Simulation summary

compound  space group  experiment  method  remark  result
CsKHfO3  Cmcm  -  HSE06  -  calculated smallest direct band-gap energy Eg,dir 5.16 eV
BaPdO3  P63/mmc  -  PBE  -  D_calc 6.35 g/cm3; energy relative to competing phases -67 meV/atom; atomisation energy per atom 4.44 eV/atom
beta-PtAl  -  PtAl (P213): density = 12.8 g/cm³ (X-ray)  PBE  -  D_calc 12.49 g/cm3; energy relative to competing phases 115 meV/atom; atomisation energy per atom 5.41 eV/atom; density of states at the Fermi level 0.33 per eV per atom
Pb₂ZnWO₆  R3, No. 146  -  r2SCAN  -  optical dielectric constant calculated with r2SCAN 5.92
Tl₄GeTe₄  P4̄2₁c, No. 114  -  r²SCAN+rVV10  -  net spin moment 0.00 μB per atom
Mn3S4  Cmmm  -  r2SCAN  -  calculated Eg 0.00 eV
Li₂NiF₄  Imma, No. 74  Li2NiF4 (inverse spinel, Fd-3m): density = 3.44 g/cm³  PBE  -  D_calc 3.32 g/cm3; energy relative to competing phases -6 meV/atom; atomisation energy per atom 4.23 eV/atom
CuMn₃Se₄  I4̄2m, No. 121  -  r²SCAN+rVV10  -  D_calc 4.88 g/cm3; energy relative to competing phases 61 meV/atom; atomisation energy per atom 3.86 eV/atom; density of states at the Fermi level 0.46 per eV per atom
Ca3La4Cr2N8  C2/m  -  r2SCAN  -  average volume per atom 15.9 Å³ per atom
KBOS  Cmc2₁, No. 36  -  PBE  -  ΔHf -1.61 eV/atom
Eu₃Ga₂F₈  I4/mmm, No. 139  -  r²SCAN+rVV10  -  average volume per atom 15.8 Å³ per atom
Ba₂FeMoO₆  P4/mmm, No. 123  -  r2SCAN  the magnetic order is undecided  magnetic energy difference ΔE = E_other − EFM (lowest-energy other order) 0.0 meV per magnetic atom
LuFe₂  P6₃/mmc, No. 194  -  r2SCAN  -  calculated Eg 0.00 eV
GeTeSe  Pmm2  -  r²SCAN+rVV10  -  average volume per atom 28.6 Å³ per atom
FePd₃C  R3̄m, No. 166  -  r2SCAN  -  largest atom-resolved magnetic moment 3.48 μ_B; magnitude of the spin polarization at the Fermi level 29 %
RbAg2VS4  P-42m  -  PBE  -  calculated Eg 0.72 eV